First-principles data

* Rh adatom on free-standing 1H-MoSe₂ monolayer with a MoSe_3 vacancy cut from the upper face, one Mo removed with three of its Se neighbours, at the top of the penetration barrier: r2SCAN+rVV10 structural deformation energy of the sheet 1.19 eV
* the reaction CH3CH(CH2)OH* → CH3C(CH2)OH* + H* on Rh(111): harmonic transition-state theory on rev-vdW-DF2 (remark: this method missed its lab check on barriers) lg(k_fwd/s⁻¹) at 200 °C 9.6, lg(k_fwd/s⁻¹) at 300 °C 10.2, lg(k_fwd/s⁻¹) at 400 °C 10.7, log10 kb (s⁻¹ per site, unit coverages) at 300 °C 6.2